First-principles data

| formula | case | theory | remark | reverse barrier (largest rise from a minimum to a saddle) [eV] |
|---|---|---|---|---|
| hydroxylated (0001) surface of wurtzite-type ZnO, bearing 5.6 bridging OH groups per square nanometre | reaction O-H* + GaEt3 → O-GaEt2* + C2H6 (first ligand exchange), 1.08 nm² cell | rev-vdW-DF2//r2SCAN+rVV10 | r2SCAN+rVV10 missed its lab check on barriers; the polar slab has an unscreened field | 1.50 |